Calculated properties

Na5LaW4O16 in I4_1/a, temperature: 300
functional: Boltzmann equation in r2SCAN
r2SCAN Boltzmann-transport lattice thermal conductivity anisotropy (highest/lowest direction) at 300 K: 1.19
average frequency-normalised phonon broadening at 300 K at the r2SCAN level: 6.3 %
relative coherence contribution to the lattice thermal conductivity at 300 K (r2SCAN): 62 %

LaRhS3 in Cmcm, temperature: 300
functional: DFT (r2SCAN)
r2SCAN Boltzmann-transport lattice thermal conductivity anisotropy (highest/lowest direction) at 300 K: 2.01
coherence fraction κC/(κP + κC) at 300 K from r2SCAN BTE calculations: 1 %
four-phonon scattering rate of heat-carrying phonons normalized to their total rate at 300 K (Boltzmann equation, r2SCAN functional): 5 %

Na5YW4O16 in I4_1/a, temperature: 300
functional: Boltzmann equation in r2SCAN
r2SCAN Boltzmann-transport lattice thermal conductivity anisotropy (highest/lowest direction) at 300 K: 1.18
average frequency-normalised phonon broadening at 300 K at the r2SCAN level: 4.2 %
relative coherence contribution to the lattice thermal conductivity at 300 K (r2SCAN): 47 %

ScF3 in P6/mmm
functional: DFT (r2SCAN)
r2SCAN Boltzmann-transport lattice thermal conductivity anisotropy (highest/lowest direction) at 300 K: 1.39
lowest directional κL at 300 K (r2SCAN, phonon BTE): 2.81 W/m·K
average relative linewidth ⟨Γ/ω⟩ at 300 K from the r2SCAN phonon Boltzmann equation: 7.4 %
lattice thermal conductivity along the most conductive direction at 300 K (BTE, r2SCAN): 3.90 W/m·K
phonon MFP at 50% of cumulative κL at 300 K from the Boltzmann transport equation with r2SCAN: 2.1 nm
average lattice thermal conductivity κL at 300 K without isotope scattering (Boltzmann transport equation, r2SCAN): 3.18 W/m·K

Rh2UO6 in P-31m, temperature: 300
functional: DFT (r2SCAN)
r2SCAN Boltzmann-transport lattice thermal conductivity anisotropy (highest/lowest direction) at 300 K: 1.08
coherence fraction κC/(κP + κC) at 300 K from r2SCAN BTE calculations: 1 %
four-phonon scattering rate of heat-carrying phonons normalized to their total rate at 300 K (Boltzmann equation, r2SCAN functional): 2 %

CsGaCr2O8 in C2/m, temperature: 300
functional: DFT (r2SCAN)
r2SCAN Boltzmann-transport lattice thermal conductivity anisotropy (highest/lowest direction) at 300 K: 2.77
relative coherence contribution to the lattice thermal conductivity at 300 K (r2SCAN): 18 %
four-phonon scattering rate of heat-carrying phonons normalized to their total rate at 300 K (Boltzmann equation, r2SCAN functional): 22 %

Na2Pt(BO3)2 in R-3
functional: DFT (r2SCAN)
r2SCAN Boltzmann-transport lattice thermal conductivity anisotropy (highest/lowest direction) at 300 K: 1.97
lowest directional κL at 300 K (r2SCAN, phonon BTE): 4.85 W/m·K
average relative linewidth ⟨Γ/ω⟩ at 300 K from the r2SCAN phonon Boltzmann equation: 1.7 %
lattice thermal conductivity along the most conductive direction at 300 K (BTE, r2SCAN): 9.56 W/m·K
phonon MFP at 50% of cumulative κL at 300 K from the Boltzmann transport equation with r2SCAN: 29.3 nm
average lattice thermal conductivity κL at 300 K without isotope scattering (Boltzmann transport equation, r2SCAN): 8.08 W/m·K

Li2ThSb2 in P-3m1, temperature: 300, grain: 50
functional: r2SCAN+rVV10
r2SCAN Boltzmann-transport lattice thermal conductivity anisotropy (highest/lowest direction) at 300 K: 1.73
average lattice thermal conductivity κL at 300 K without isotope scattering (Boltzmann transport equation, r2SCAN): 8.43 W/m·K
coherence fraction κC/(κP + κC) at 300 K from r2SCAN BTE calculations: 1 %
four-phonon scattering rate of heat-carrying phonons normalized to their total rate at 300 K (Boltzmann equation, r2SCAN functional): 14 %
fraction of lattice thermal conductivity κL retained in 50 nm grains at 300 K in r2SCAN with van der Waals interactions: 41 %

α-sodium disulphide
functional: DFT (r2SCAN)
r2SCAN Boltzmann-transport lattice thermal conductivity anisotropy (highest/lowest direction) at 300 K: 1.00
lowest directional κL at 300 K (r2SCAN, phonon BTE): 1.89 W/m·K
average relative linewidth ⟨Γ/ω⟩ at 300 K from the r2SCAN phonon Boltzmann equation: 6.0 %
lattice thermal conductivity along the most conductive direction at 300 K (BTE, r2SCAN): 1.90 W/m·K
phonon MFP at 50% of cumulative κL at 300 K from the Boltzmann transport equation with r2SCAN: 7.8 nm
average lattice thermal conductivity κL at 300 K without isotope scattering (Boltzmann transport equation, r2SCAN): 1.90 W/m·K